VCoGe (space group Pnma) by r2SCAN meta-GGA → largest on-site spin moment (sphere-integrated) 1.51 μ_B, energy by which the best altermagnetic configuration is favored over the best non-altermagnetic one -2.8 meV per magnetic atom
Ti₃Cu₄In₂ (space group P3̄m1, no. 164) by r2SCAN meta-GGA → (ρλ)_max (worst transport axis) 26.1 ×10⁻¹⁶ Ω m², spin polarization of the current 20 %
Ti₂AlB₂ (space group P4/mbm, no. 127) by r2SCAN meta-GGA → (ρλ)_max (worst transport axis) 39.3 ×10⁻¹⁶ Ω m²
clinoenstatite (MgSiO3) (space group P21/c) by r2SCAN meta-GGA → average electron effective mass 0.45 m_0
HfTiPdAu (space group P4mm) by r2SCAN meta-GGA → color coordinate L* 76, a* (CIELAB colour) 2, yellowness (b*) 0.00, chroma (C*ab) 2
VCr₃Ir₁₂ (space group P4/mmm, no. 123) by r2SCAN meta-GGA → V atomic magnetic moment μ(V) 0.26 μ_B
YPt₂O₄ (space group I4₁/a, no. 88) by HSE06 hybrid DFT → theoretical band-gap energy 0.00 eV
Na₂CoO₃ (space group C2/m, no. 12) by r2SCAN+U → AFM ordering temperature (TN) 25 K, magnetic transition temperature from mean-field theory (MFT) 66 K, TCW -64 K, total magnon bandwidth W_mag 33 meV, maximum spin-wave velocity 15 km s⁻¹
LuTiO₃ (space group Pnma, no. 62) by r2SCAN+U → electric field gradient Vzz at Lu -19.3 ×10²¹ V/m², EFG asymmetry parameter η at the Lu site 0.70, Lu quadrupolar coupling constant CQ (absolute value) 1626 MHz, highest zero-field quadrupole resonance frequency of the Lu nuclei 330 MHz, electric field gradient Vzz at Ti 7.12 ×10²¹ V/m², EFG asymmetry parameter η at the Ti site 0.62
RbZnRuCl₆ (space group P312, no. 149) by r2SCAN+rVV10 shifted to the HSE06 gap → zero-frequency electronic refractive index 1.84, electronic part of the relative permittivity (εel) 3.38, 589 nm refractive index 2.13, long-wavelength birefringence 0.077, birefringence at a wavelength of 589 nm 0.412, direct absorption onset at α = 1 μm⁻¹ 2.08 eV
C₅H₅ClN₂ (space group P2₁/c, no. 14) by r2SCAN meta-GGA → electronic band gap at the r2SCAN level without SOC 3.03 eV
ScRuIr2B (space group P4/mmm) by r2SCAN meta-GGA → average volume of scandium atoms by Bader partitioning 9.7 Å³, average volume of ruthenium atoms by Bader partitioning 16.3 Å³, average volume of iridium atoms by Bader partitioning 18.7 Å³, average volume of boron atoms by Bader partitioning 5.6 Å³
Sc₃As₂P (space group P3̄m1, no. 164) by r2SCAN meta-GGA → imaginary part of the dielectric constant due to interband transitions at 3 eV 12, imaginary part of the dielectric constant due to interband transitions at 5 eV 8.8
Sr₂Cu₁₂Zn₅ (space group R3̄m, no. 166) by r2SCAN meta-GGA → unscreened free-carrier plasma energy ħω_p 5.11 eV, lowest bare plasma energy over all polarisations 4.85 eV, lowest plasmon energy ħω_pl 11.17 eV, plasmonic FOM (−Re ε/Im ε) at 633 nm 1.9, percentage of solar radiation absorbed by an opaque slab 21 %, visible transmittance T_vis at a film thickness of 10 nm 37 %
Rb₂Ca₃Br₈ (space group C2/m, no. 12) by r2SCAN+rVV10 → energy above hull (E_hull) 30 meV per atom, energy of cohesion 3.76 eV/atom, mass per unit volume 3.16 g/cm³
BiAlO₄ (space group Cmmm, no. 65) by r2SCAN meta-GGA → Pugh's ratio B/G 1.92, vl 6.66 km s⁻¹, shear-wave speed cs 3.69 km s⁻¹, vm 4.11 km s⁻¹, θ_Debye 548 K, κph,min 1.6 W/(m K)